crystal & symmetry & system & theory & remark & result & lab value \\
\hline
tetragonal CsAuBr3 perovskite & I4/mmm & -2.4% biaxial strain in the (001) plane & DFT-LDA & - & theoretical lowest direct bandgap 0.420 eV & unstrained CsAuBr3 (distorted perovskite, I4/mmm): optical gap = 1.6 eV (optical reflectivity) \\
S2 Y1 & P42/mnm & - & BLYP & - & theoretical energy gap 0.00 eV & - \\
InGa6Sb7 & R3 & - & TM & doubtful: it includes the strain energy of another functional's geometry & enthalpy of formation -0.07 eV per atom & - \\
Al1 Na1 Se2 & P-3m1 & - & r²SCAN & - & elastic modulus C13 18.81 GPa; elastic modulus C33 93.70 GPa; elastic modulus C44 24.95 GPa; Voigt-Reuss-Hill Poisson ratio ν_VRH 0.244; vL (polycrystal) 4.844 km s⁻¹; transverse wave speed cT in a polycrystalline solid 2.820 km s⁻¹ & - \\